HISS run on C vacancy with added 4 H near the interface of nitrided SiO2 on the polar faces of 4H-SiC, nitrided SiO2/4H-SiC interface 1 (Si face, (0001)), 3.8 Å into the 4H-SiC (remark: one site in one model; the same calculation in HSE06 missed its lab check) finished: ε(+2/0) − E_VBM, 4H-SiC = 0.97 eV
r²SCAN run on interstitial C near the interface of Al2O3 on 4H-SiC(0001), 0.7 Å into the amorphous Al2O3 from interface 1, the Si face, (0001), of 4H-SiC against Al2O3, bonded to 1 C + 3 Si at charge +2, bonded to 4 Si at charge -2 (remark: one site in one model; includes a wider rearrangement of the stack; the defect moves or rebonds away from this site; not converged with the cell's size; its depth differs with its charge; the same calculation in HSE06 missed its lab check) finished: ε(+2/-2) − E_VBM, 4H-SiC = 1.28 eV